Simulation summary

## Ti3Co3IrAl (No. 20)
PBEsol results
volume per atom: 13.0 A^3/atom

## Pd2CuSn (Fm-3m), at 4 GPa
optB88-vdW results
volume per atom: 15.4 A^3/atom